According to r²SCAN+rVV10, the etch step (*Si)2(*SiH)SiH + H2O(g) → (*Si)2(*SiH)Si(OH) + H2(g) (H2O replacing H) on Si(100)-(2×1):H with one H on each dimer atom (1.18 nm² cell) (remark: not checked against measurements) has an adsorption energy before reaction (negative if bound) of -0.25 eV, a reaction energy (from the separated reactants to the separated products) of -0.60 eV, a reaction energy (from the separated reactants to the adsorbed products, before desorption) of -0.65 eV and a desorption energy of the gaseous product of 0.05 eV. According to RPBE//r²SCAN+rVV10, the reaction O-AlMe2* + H2O → O-AlMe(OH)* + CH4 (co-reactant's ligand exchange; following O-H* + AlMe3 → O-AlMe2* + CH4; the grafted Al is bonded to one O and one OH of the surface) on hydroxylated α-cristobalite SiO₂(101) with 4.9 single silanols per nm² (1.63 nm² cell) (remark: not checked against measurements) has an adsorption energy before reaction (negative if bound) of -0.72 eV, a reaction energy (from the separated reactants to the separated products) of -1.50 eV, a reaction energy (from the separated reactants to the separated products, at the best site found) of -1.82 eV and a reaction energy (from the separated reactants to the adsorbed products, before desorption) of -1.03 eV.